Crystal & Symmetry & System & Theory & Work function Φ [eV] \\
\hline
NbRuNiAl (110) surface & F$\bar{4}$3m, No. 216 & t$_{film}$ = 8.6 Å & GGA-PBEsol & 4.47 \\